Calculated properties

freestanding (-111)-oriented monoclinic ZrO2 (P21/c) thin film with a thickness of 6 cation layers, with 2 H2O taken up on each face, doped with 2 Al for Zr and 1 O vacancy per 44 Å² cell, dopants in the middle layers by LDA on r²SCAN+rVV10 geometries (remark: not checked against measurements) => solution energy (taking up corundum and giving off monoclinic ZrO2) 1.535 eV per Al
unsupported (100) thin film of β-phase (C2/m) Ga2O3 with a thickness of 6 cation layers, indexed on a 12.2 × 3.0 × 5.8 Å cell, 2×1 cell, bare, doped with 1 Al for Ga per 35 Å² cell, dopants in the outermost cation layer by PBEsol on r²SCAN+rVV10 geometries (remark: not checked against measurements) => solution energy (taking up corundum and giving off β-Ga2O3) 0.339 eV per Al, change on doping in the vacuum-level step (face near the dopants minus far face) -0.05 eV
free-standing HfO2 slab (parent phase: tetragonal P42/nmc, orientation: (101), cation layers: 6), indexed on a 3.6 × 3.6 × 5.2 Å cell, with 2 H2O taken up on each face, doped with 2 Al for Hf and 1 O vacancy per 45 Å² cell, dopants in the outermost cation layer at the face with the lower vacuum level before doping by one-shot HSE06 on r²SCAN+rVV10 orbitals and geometries (remark: not checked against measurements; includes the doped film's leaving its phase) => solution energy (taking up corundum and giving off monoclinic HfO2) -0.031 eV per Al
a free-standing (0001) film of 6 cation layers cut from hexagonal (P-3m1) La2O3, indexed on a 3.9 × 3.9 × 6.1 Å cell, 2×2 cell, bare, doped with 1 Al for La per 53 Å² cell, dopants in the outermost cation layer by r²SCAN on r²SCAN+rVV10 geometries (remark: not checked against measurements; includes a lasting rearrangement of the host) => solution energy (taking up corundum and giving off hexagonal La2O3) 0.967 eV per Al, change on doping in the vacuum-level step (face near the dopants minus far face) -1.37 eV